CaB2GeO6 in R-3, Cr-on-Ge substitution, substituted fraction x = 1/4 by GGA-PBEsol → substitution energy 0.1 eV
Hf4NbZn5 in P4/mmm, (101)-oriented surface, 6.5 Å thick by r²SCAN → ⟨d_NN⟩ 2.788 Å, separation of the film's two opposite outermost atomic planes 6.393 Å, separation of the closest pair of atoms 2.746 Å
Ba2PtSi in R3m by SevenNet-0 (machine-learned potential) → second-order elastic constant C11 32.66 GPa, second-order elastic constant C12 22.38 GPa, second-order elastic constant C13 0.84 GPa, second-order elastic constant C33 1.29 GPa, second-order elastic constant C44 -0.06 GPa
LaAsS in Pnma, (010)-oriented surface, 3.9 Å thick by HSEsol (remark: doubtful) → work function φ 4.9 eV
BaPdO3 in P63mc, (11-20) surface, 11.3 Å film by r²SCAN → computed energy gap 1.4 eV
ordered LiBa0.5Ca0.5P in P-3m1, (11-20)-oriented surface, 11.0 Å thick by r²SCAN → computed energy gap 1.4 eV
Ti3Pd3Ge2Si in P-62m, (10-10)-oriented surface, 11.3 Å thick by AM05 (remark: doubtful: it includes the strain energy of another functional's geometry) → surface energy γ 2.3 J m-2
Ba2BiSbO6 in C2/m, (010)-oriented surface, 12.0 Å thick by GGA-PBEsol → computed energy gap 1.7 eV
CoGa2 in I4/mmm by GGA-PBEsol (remark: without LO-TO splitting) → highest optical phonon frequency at Γ 303 cm-1
Ba2HgP2 in Cmc21 by GGA-PBEsol → volume per atom 29 Å3/atom
Al5PAsSb3 in Imm2 by PET-MAD-S 1.6 (machine-learned potential) → bulk elastic modulus 59 GPa
Rb2MgCl2Br2 in I4/mmm, (100)-oriented surface, 7.5 Å thick by HSEsol → computed minimum vertical band gap 4.809 eV
Mg4Cu2Zn in R-3m by DFT-LDA (remark: doubtful: it includes the strain energy of another functional's geometry) → formation enthalpy 0.0 eV/atom
SrZn2Sn2 in P21/m, (100)-oriented surface, 4.7 Å thick by r²SCAN → near-Fermi-level density of states (DOS, window half-width ≈ 0.2 eV) 0.425 states/eV per atom
YFeF6 in Fm-3m by LDA+U → maximum site-projected spin moment 4.351 μ_B
In3Ga3SeTe5 in Cm by mBEEF → computed energy gap 1.2 eV